Computed values

Crystal  Symmetry  System  Functional  Remark  Result
3C-SiC  F-43m  Ag on Si's site, 3C polytype, charge -1, spin 1, about C3v symmetry, nucleus: C with 3 Si at 1.81 Å and 1 Ag at 2.12 Å, 3.52 Å from the atom with the most spin  DD-PBE0 on HSE06 geometries  -  isotropic ¹³C hyperfine coupling constant -2.61 MHz; dipolar ¹³C hyperfine coupling constant T (A∥ = a_iso + 2T) -0.90 MHz; integrated spin magnetization in the atom's Voronoi volume 0.028 electrons
C  Fd-3m  Au on C's site, charge -1, spin 1, about C3v symmetry, nucleus: C with 4 C at 1.48 to 1.57 Å, 2.55 Å from the atom with the most spin, mean of 3 alike  r2SCAN on HSE06 geometries  in a test radical the isotropic part was over 25% off the all-electron value  isotropic ¹³C hyperfine coupling constant 5.52 MHz; dipolar ¹³C hyperfine coupling constant T (A∥ = a_iso + 2T) 0.71 MHz